First-principles data

Compound  Case  Functional  Remark  Result
W(110) (clean surface)  reaction HfCl4 → HfCl3* + Cl* at a full inhibitor layer of 1,2-ethanedithiol (bound by ethanedithiol → C2H5S2* + ½ H2; 3.4 per nm²), less one molecule per cell,, 1.48 nm² surface unit cell  rev-vdW-DF2//r2SCAN+rVV10  not checked against measurements  ΔE$_r$ for forming the adsorbed products from the non-interacting reactants -1.98 eV
native oxide of molybdenum, modeled as amorphous MoO$_3$ with 4.1 OH per nm²  reaction O-H* + Ru(EtCp)2 → O-Ru(EtCp)* + EtCpH (Ru(EtCp)2 = bis(ethylcyclopentadienyl)ruthenium) at a full inhibitor layer of bis(dimethylamino)dimethylsilane (bound by SiMe2(NMe2)2 + H* → SiC4H12N* + C2H7N; 2.0 per nm²), 1.46 nm² surface unit cell  rev-vdW-DF2//r2SCAN+rVV10  not checked against measurements; a spectator ligand has slipped on or left its metal; one patch of a glass that a learned potential made  ΔE$_r$ for forming the adsorbed products from the non-interacting reactants 1.77 eV
amorphous Si3N4 with 4.3 NH2 and 4.3 NH per nm², carrying the product of CoCp(CO)2 → Co(C5H5)(CO)* + CO  reaction Co(C5H5)(CO)* + H2 → CoH(CO)* + CpH, 1.16 nm² surface unit cell  r2SCAN+rVV10  not checked against measurements; its edge-sharing tetrahedra may be unusually reactive; one patch of a glass that a learned potential made; the precursor's own reaction is doubtful; the reference surface relaxed to a lower form; the slab has a lower form  ΔE$_r$ for forming the adsorbed products from the non-interacting reactants 1.02 eV; overall reaction energy, separated reactants to separated products 1.60 eV; ΔE$_r$ for non-interacting reactants going to non-interacting products, with the surface annealed 1.30 eV; byproduct desorption energy, E$_{des}$ 0.58 eV
disordered RuO2 layer on Ru(0001), with 3.8 OH per nm² (a model of ruthenium's native oxide)  reaction [C5H7O2]* + MoCl5 → Cl* + [C5H7O2]MoCl4* at a full inhibitor layer of acetylacetone (enol) (bound by Hacac + OH* → C5H7O2* + H2O; 2.5 per nm²), 1.57 nm² cell  rev-vdW-DF2//r2SCAN+rVV10  not checked against measurements; its electronic state is in doubt; one patch of a glass that a learned potential made  ΔE$_r$ for forming the adsorbed products from the non-interacting reactants 0.50 eV